Crystal & Space group & Functional & Result \\
\hline
monoclinic ordered HfSe$_{1.5}$S$_{1.5}$ & Pm & r2SCAN+rVV10 and r2SCAN & elastic constant (C11) 96.2 GPa; elastic constant (C12) 22.5 GPa; elastic constant (C13) 13.2 GPa; elastic constant (C22) 147 GPa; elastic constant (C23) 16.0 GPa; elastic constant (C33) 47.3 GPa \\
Sr4OCl6 & P63mc & r2SCAN+rVV10 and r2SCAN & elastic constant (C11) 69.1 GPa; elastic constant (C12) 34.2 GPa; elastic constant (C13) 27.6 GPa; elastic constant (C33) 60.5 GPa; elastic constant (C44) 15.5 GPa \\
rhombohedral MgO$_{24}$Pt$_{3}$S$_{6}$ & R3 & r2SCAN and HSE06 & elastic constant (C15) 1.6 GPa \\
CuCdAlTe3 & Cm & r2SCAN+rVV10 and r2SCAN & elastic constant (C46) -5.8 GPa \\
Nb2Rh2GaSb & I-42d & r²SCAN & elastic constant (C11) 256 GPa; elastic constant (C12) 136 GPa; elastic constant (C13) 135 GPa; elastic constant (C33) 252 GPa; elastic constant (C44) 80.1 GPa; elastic constant (C66) 81.4 GPa \\
monoclinic O$_{9}$P$_{3}$Y & Cc & r²SCAN & elastic constant (C46) 9.7 GPa \\
monoclinic AlB$_{12}$C$_{2}$ & Cm & r2SCAN and HSE06 & elastic constant (C46) 31.3 GPa \\
LiFeSiO4 & Pc & r2SCAN+U and HSE06 & elastic constant (C44) 16.5 GPa; elastic constant (C55) 32.5 GPa; elastic constant (C66) 18.3 GPa; elastic constant (C15) -0.8 GPa; elastic constant (C25) -1.8 GPa; elastic constant (C35) 5.8 GPa \\
orthorhombic La$_{2}$O$_{6}$Te & P2$_{1}$2$_{1}$2$_{1}$ & r²SCAN & elastic constant (C44) 40.2 GPa; elastic constant (C55) 51.0 GPa; elastic constant (C66) 60.6 GPa \\
monoclinic Ag$_{2}$GeHgS$_{2}$Se$_{2}$ & C2 & r2SCAN+rVV10 and r2SCAN & elastic constant (C46) 0.0 GPa \\
rhombohedral AlCuP$_{2}$Se$_{6}$ & R3 & r2SCAN+rVV10 and r2SCAN & elastic constant (C15) 2.1 GPa \\
cubic As$_{3}$Ca$_{3}$La & P2$_{1}$3 & r2SCAN+rVV10 and r2SCAN & elastic constant (C11) 111 GPa; elastic constant (C12) 24.1 GPa; elastic constant (C44) 27.0 GPa \\
Ag2BeGeS4 & I-4 & r²SCAN & elastic constant (C11) 98.8 GPa; elastic constant (C12) 62.2 GPa; elastic constant (C13) 60.7 GPa; elastic constant (C33) 81.9 GPa; elastic constant (C44) 23.4 GPa; elastic constant (C66) 37.2 GPa \\
orthorhombic Ga2Se3 & Imm2 & r2SCAN+rVV10 and r2SCAN & elastic constant (C11) 101 GPa; elastic constant (C12) 6.5 GPa; elastic constant (C13) 22.8 GPa; elastic constant (C22) 80.1 GPa; elastic constant (C23) 25.2 GPa; elastic constant (C33) 53.0 GPa \\
rhombohedral B$_{4}$Mn$_{3}$O$_{12}$Y & R3 & r2SCAN+U and HSE06 & elastic constant (C15) 2.8 GPa \\
monoclinic Ag$_{2}$S$_{4}$SiZn & Pc & r²SCAN & elastic constant (C44) 18.0 GPa; elastic constant (C55) 20.9 GPa; elastic constant (C66) 17.3 GPa; elastic constant (C15) 1.2 GPa; elastic constant (C25) 0.2 GPa; elastic constant (C35) 1.7 GPa \\
orthorhombic Cs$_{2}$S$_{3}$ & Cmc2$_{1}$ & r2SCAN+rVV10 and r2SCAN & elastic constant (C11) 23.6 GPa; elastic constant (C12) 15.3 GPa; elastic constant (C13) 10.4 GPa; elastic constant (C22) 24.0 GPa; elastic constant (C23) 11.2 GPa; elastic constant (C33) 20.2 GPa \\
Ag2O3 & Fdd2 & r²SCAN & elastic constant (C11) 197 GPa; elastic constant (C12) 73.6 GPa; elastic constant (C13) 73.8 GPa; elastic constant (C22) 202 GPa; elastic constant (C23) 85.4 GPa; elastic constant (C33) 85.1 GPa \\
monoclinic O$_{6}$ScV$_{2}$ & Cm & r2SCAN+U and HSE06 & elastic constant (C44) 62.1 GPa; elastic constant (C55) 48.7 GPa; elastic constant (C66) 27.2 GPa; elastic constant (C15) -35.3 GPa; elastic constant (C25) 7.7 GPa; elastic constant (C35) -42.0 GPa \\
orthorhombic Cu$_{3}$S$_{2}$TaTe$_{2}$ & Cmm2 & r²SCAN & elastic constant (C44) 20.8 GPa; elastic constant (C55) 19.2 GPa; elastic constant (C66) 29.1 GPa \\
monoclinic Cd$_{2}$OS & Cm & r²SCAN & elastic constant (C11) 113 GPa; elastic constant (C12) 54.5 GPa; elastic constant (C13) 58.5 GPa; elastic constant (C22) 107 GPa; elastic constant (C23) 57.5 GPa; elastic constant (C33) 78.4 GPa \\
monoclinic MoO$_{33}$Ta$_{12}$ & C2 & r²SCAN & elastic constant (C11) 334 GPa; elastic constant (C12) 129 GPa; elastic constant (C13) 89.4 GPa; elastic constant (C22) 374 GPa; elastic constant (C23) 114 GPa; elastic constant (C33) 345 GPa \\
β-BeH$_{2}$O$_{2}$ & - & r²SCAN & elastic constant (C44) 51.9 GPa; elastic constant (C55) 61.5 GPa; elastic constant (C66) 35.1 GPa \\
half-Heusler TiPtSn & F-43m & r²SCAN & elastic constant (C11) 220 GPa; elastic constant (C12) 117 GPa; elastic constant (C44) 72.4 GPa \\